Computed values

According to RPBE, interstitial B segregated to the RhAl(110)/α-quartz SiO₂(0001) interface with O termination of the SiO₂ (1 solute per 1.25 nm², 10:6 surface unit cell match, twist angle 0°, SiO₂ strain 0.9% and -1.1%) (remark: not checked against measurements; an idealized interface, with no sites tried inside the SiO2; the partner has distorted; a lower structure may exist) has a segregation energy of the most favorable segregation site, with respect to an interstitial site in bulk RhAl (negative for binding) of -4.37 eV.